First-principles data

Formula	Symmetry	System	Theory	Result
SnS2	-	two-dimensional crystal	PET-OMAD-S (machine-learned potential)	minimum optical phonon frequency ω_min at the Γ point (imaginary modes negative) 191.5 cm⁻¹
ordered Sc0.25Ga0.25Al0.5N	No. 111	-	DFT (PBEsol)	minimum optical phonon frequency ω_min at the Γ point (imaginary modes negative) 206.7 cm⁻¹; average high-frequency dielectric constant 5.706; long-wavelength refractive index n_∞ averaged over polarisation directions 2.389; linear birefringence (e-ray index minus o-ray index) 0.015